When KPd2Se3 (space group R-3m) is calculated with r²SCAN+rVV10 (remark: without LO-TO splitting), the highest zone-center phonon is 244 cm-1.

We ran r²SCAN on orthorhombic IrSi and found that its density is 12.94 g/cm³ and its states at Fermi level is 0.36 per eV per atom. In the lab, it shows a density of 13.1 g/cm³.